Calculated properties

The band of the in-plane vibration of H bonded to three Ru (the higher in wavenumber of 2 such; one mode per cell) at the reacting site after the step H2O → OH* + H* (H2O dissociates at a bond to H) on clean Ru(0001) (1.0 nm² cell) was studied in rev-vdW-DF2 (remark: such values missed their lab check in r2SCAN+rVV10; the product may have lower forms), where its harmonic frequency equals 792 cm⁻¹.
An Al–C defect pair (Al_{Si}–C_{Si}) in alpha-quartz SiO2 (charge -1, C1 symmetry, local vibrational mode: the highest of 5, mainly a stretch of O-C) was studied in RPBE at r2SCAN's lattice (remark: its lab check passed, but had no case like this; may lie within the host's longitudinal optical band), where its harmonic vibrational frequency equals 1233 cm⁻¹.
Within HSE06 on r2SCAN geometries, an O atom (bonded to 1 In and 3 Zn; 3.57 Å from the defect) at interstitial H (charge -1; as a hydroxyl; nearest metals Zn at 2.4 Å, Zn at 2.5 Å, Zn at 2.6 Å, In at 2.6 Å and Ga at 2.8 Å) in amorphous InGaZnO4 (remark: such values missed their lab check; a learned potential made the glass; it may ionize in a larger cell; metals trap two of the electrons, and in HSE06 such forms are almost never as stable as charge +1) is found to have a nuclear quadrupole coupling constant C_Q of ¹⁷O of 3.11 MHz.
Within ωB97M-V//r2SCAN+rVV10, the reaction Zr* + F* + H(Me2amd)(g) → Zr(Me2amd)* + HF(g) (Me2amd = N,N'-dimethylacetamidinate) at a top Zr atom (originally bonded to 6 F) on β-ZrF4(-111) surface (1.80 nm² cell) (remark: not checked against measurements) is found to have a reaction energy of the ligand's uptake of -0.21 eV.
Within RPBE, Zr-Si divacancy in ZrSi2 (Cmcm) (remark: the same calculation in r2SCAN missed its lab check on diffusion in compounds) is found to have an E_f,eff (300 °C, stoichiometric composition) of 2.25 eV.
V_O–N complex near the a-HfO2/a-InGaZn4O7 interface (0.9 Å into the amorphous InGaZn4O7 from interface 2) was studied in HSE06 hybrid DFT (remark: one site in one model; this method missed its lab check), where its isotropic 14N hyperfine parameter at the most spin-polarized atom in charge state +2 equals 40.9 MHz.
Within DFT (PBEsol), perovskite SrTiO3 with 2 Sr replaced by Y and 2 Ti by Al in a supercell of 8 formula units (one quasi-random cell, stress-free, space group P1, pseudocubic axes a ≤ b ≤ c) (remark: not checked against measurements) is found to have an a-axis length of 3.832 Å, a b of 3.845 Å, a c-axis length of 3.847 Å, a unit-cell volume per formula unit (V/Z) of 56.68 Å3, a mean interoctahedral B–X–B bond angle of 162.4 deg and a largest cell-angle deviation Δθ_max from 90° of 0.2 deg.
the gas-phase dissociative ionization e⁻ + BCl3(NHMe2) → BCl2(NHMe2)⁺ + Cl + 2 e⁻ was studied in CCSD(T)//ωB97X-D3(BJ) (remark: not checked against measurements), where its thermodynamic threshold energy at 0 K equals 10.20 eV.
Within LC-ωPBE-D3(BJ)/SMD//B3LYP-D4, the aqueous cleavage of the Si-N bond of Si(NHSiH3)3-NH2 (a cluster model of silicon nitride) by OH⁻ (3 further explicit waters, etchant at 1 mol/L, associative path) (remark: this method missed its lab check) is found to have a ΔGRC relative to isolated reactants (T = 25 °C) of 32.1 kJ mol⁻¹, a Gibbs energy of activation Δ‡G for TS1 measured from the isolated reactants (formation of the Si-O bond, 25 °C) of 60.0 kJ mol⁻¹, a relative free energy ΔG of the adduct IM1 at 25 °C (separated reactants taken as zero) of 35.5 kJ mol⁻¹, a G(TS2) − G(separated reactants) for H transfer at 25 °C of 38.9 kJ mol⁻¹, a G(INT2, adduct) − G(separated reactants) at 25 °C of 21.9 kJ mol⁻¹ and a ΔG of the product complex vs. separated reactants (25 °C) of -46.4 kJ mol⁻¹.
Within r2SCAN+rVV10, a full inhibitor layer of ethanol (bound by EtOH + OH* → C2H5O* + H2O) on a-HfO2 slab with 6.7 surface OH per nm² (1.19 nm² cell, 5.9 molecules per nm²) (remark: this method missed its lab check on layers' densities and losses; one patch of a glass that a learned potential made) is found to have a mean reaction energy per molecule of -0.12 eV and an adsorption reaction energy of the weakest-bound molecule in the layer (negative = exothermic) of 0.05 eV.
Within r2SCAN meta-GGA, a Zn atom (bonded to 4 O; 2.46 Å from the defect) at interstitial H (charge -1; as a hydroxyl; nearest metals Ga at 2.4 Å, Zn at 2.5 Å, Zn at 2.6 Å, Zn at 2.7 Å and Ga at 2.9 Å) in amorphous In-Ga-Zn-O (In:Ga:Zn = 1:3:6) (remark: not checked against measurements; a learned potential made the glass; metals trap two of the electrons, and in HSE06 such forms are almost never as stable as charge +1; includes a lasting rearrangement of the glass; without the cell's charged background, about 0.2 eV higher per unit of positive charge; with the core hole its sign may differ) is found to have an initial-state chemical shift of the Zn 1s binding energy from its mean in the defect-free film of 0.02 eV and an initial-state ΔBE(Zn 1s) vs. the same atom without the defect of -0.02 eV.
the gas-phase reaction Sc(OEt)3 + NH3 → Sc(NH2)(OEt)2 + EtOH was studied in transition-state theory on PBE0-D3(BJ) (remark: not checked against measurements; the saddle lies below the separated products; the reactants first form a complex; the barrier from the reactants' complex may be much higher), where its log10 of the pseudo-first-order rate coefficient (s⁻¹) at 200 °C under 100 Pa of the co-reactant equals -1.1, its log10 of the pseudo-first-order rate coefficient (s⁻¹) at 300 °C under 100 Pa of the co-reactant equals 0.3 and its log10 of the pseudo-first-order rate coefficient (s⁻¹) at 400 °C under 100 Pa of the co-reactant equals 1.3.
Within HSE06 on r2SCAN+rVV10 geometries, polar o-ZrO2 co-doped on the cation sublattice with La (3.12%) and Nb (3.12%) (stress-free, one quasi-random Zr30LaNbO64 cell, lowest unconstrained path found for polarization reversal in 32 formula units) is found to have a theoretical energy gap (at the transition state) of 4.95 eV.
Within r2SCAN meta-GGA, O at the coincidence-type interphase boundary between (111)-oriented Cu and (0001)-oriented, Ta-terminated trigonal Ta2N (substituting on the most compressed Cu site, one solute atom per 0.72 nm², matched at 13:9 surface cells, rotated by 13.9°, Ta2N strained by -1.2% and -1.2%) (remark: not checked against measurements; an idealized interface, with no sites tried inside the Ta2N) is found to have an energy of the segregated solute minus that of the solute on an interstitial site in bulk Cu of -1.23 eV.
Within r2SCAN+rVV10, N2H4 on Si(100)(2×1) with a single NH2 and a single H on each dimer, the NH2 groups aligned on one side of the row (coverage 0.85 per nm², intact) is found to have a N-H(surf)···N hydrogen bond length (shortest, H···N) of 2.07 Å, a largest Δd(N-H) on adsorption of 0.006 Å and a largest adsorption-induced change in N-N bond length of 0.000 Å.
A Si atom (bonded to 3 C and Cl) of intact adsorbed SiMe3Cl on 0.25 ML O(fcc)/Ir(111)-(2×2) (coverage 0.98 per nm²) was studied in PBEsol ΔSCF on r2SCAN+rVV10 geometries (remark: not checked against measurements; at best metastable, as a reacted form is lower), where its Si 2p3/2 CLS (reference: Si bonded to 3 C and Cl in gaseous SiMe3Cl, adsorbate-free surface WF added) equals -0.33 eV.
Within HSE06 on r2SCAN geometries, monoclinic β-Ga2O3 (C2/m) with 4.17% of the Ga atoms replaced by La (1.6×10²¹ cm⁻³) (periodic array of neutral dopants, site beside 6 O, at the undoped r2SCAN lattice, site symmetry m, no spin-orbit coupling) (remark: not checked against measurements) is found to have a doping-induced shift of the lowest sublevel of the split valence band edge of -0.054 eV, a spectral weight of the lowest sublevel of the split valence band edge of 10 %, a doping-induced shift of the second-lowest sublevel of the split valence band edge of 0.007 eV and a spectral weight in the next-to-lowest level arising from valence band edge splitting of 68 %.
the reaction TaH3(Cp)* → TaH2(Cp)* + H* on Si-terminated TaSi2(10-12) was studied in r2SCAN+rVV10//rev-vdW-DF2 (remark: the same calculation in rev-vdW-DF2 missed its lab check; the surface itself rearranges), where its Ea from the adsorbed reactant equals 0.37 eV.
Within optB88-vdW//r2SCAN+rVV10, the reaction Mo(cht)(CO)3 → C10H7MoO3* + H* (by C-H scission, with the H going to the surface's N; Mo(cht)(CO)3 = tricarbonyl(cycloheptatriene)molybdenum) on clean TiN(100) (1.16 nm² cell) (remark: r2SCAN+rVV10 missed its lab check on barriers; the adsorbed molecule has a nearly broken bond) is found to have a barrier height measured from the adsorbed state of 1.88 eV.
The reaction OH* + CF3C2H4SH → C3H4F3S* + H2O on a-Al2O3 slab with 7.2 surface OH per nm² (1.11 nm² cell) was studied in r2SCAN+rVV10 (remark: one patch of a glass that a learned potential made; the slab has a lower form), where its dTS(H–O) of the bond formed in the reaction equals 1.02 Å, its dTS(Al–S) of the bond formed in the reaction equals 2.79 Å, its S–H separation at the saddle point for the bond that breaks equals 2.00 Å, its Al–O separation at the saddle point for the bond that breaks equals 1.92 Å, its lower limit of the transition-state imaginary frequency equals 64 cm⁻¹ and its ΔE_ZPE of the transition state with respect to the isolated reactants equals 0.09 eV.
The reaction [C11H19O2]* + MoO2Cl2 → Cl* + [C11H19O2]MoO2Cl at a full inhibitor layer of 2,2,6,6-tetramethyl-3,5-heptanedione (enol) (bound by Hthd + NH2* → C11H19O2* + NH3; 1.7 per nm²), less one molecule per cell, on NH2/NH-terminated amorphous Si3N4 (4.3 NH2/nm², 4.3 NH/nm²) (1.16 nm² cell) was studied in r2SCAN+rVV10 (remark: not checked against measurements; its edge-sharing tetrahedra may be unusually reactive; one patch of a glass that a learned potential made; the reference layer relaxed to a lower form; the slab has a lower form), where its ΔETS (vs. separated reactants) equals 1.78 eV, its barrier height measured from the adsorbed state equals 2.86 eV, its final-state energy with products adsorbed, relative to reactants at infinite separation equals -1.20 eV and its E(separated products) − E(separated reactants) equals -0.03 eV.
Within ωB97X-D3(BJ), gaseous SiMe2(SiH3)⁻ (singlet, anion of: dimethyl(silyl)silicon) is found to have a zero-point energy of 2.637 eV.
the reaction Si2Cl6* → 2 SiCl3* on Si-terminated NbSi2(10-12) precovered with 3.9 CH3O per nm² (1.53 nm² cell) was studied in harmonic transition-state theory on optB88-vdW//rev-vdW-DF2 (remark: the same calculation in rev-vdW-DF2 missed its lab check on clean surfaces' barriers; the surface itself rearranges; the layer rearranges into a higher form than its reference, and a lower one may exist; an adsorbed state may be short-lived; only an estimate, as no saddle converged; may be too fast, as any rise to the separated fragments isn't counted), where its log10 of the forward rate constant in s⁻¹ at 200 °C equals 3.6, its log10 of the forward rate constant in s⁻¹ at 300 °C equals 5.2 and its log10 of the forward rate constant in s⁻¹ at 400 °C equals 6.3.
OH* → H* + O* on Al-terminated Al3Ti(110) was studied in harmonic transition-state theory on rev-vdW-DF2 (remark: this method missed its lab check on barriers), where its log10 of the forward rate constant in s⁻¹ at 200 °C equals 8.6, its log10 of the forward rate constant in s⁻¹ at 300 °C equals 9.3, its log10 of the forward rate constant in s⁻¹ at 400 °C equals 9.9 and its log10 of the reverse rate coefficient in s⁻¹ per surface site at 300 °C, for unit coverages of the reacting species equals 2.5.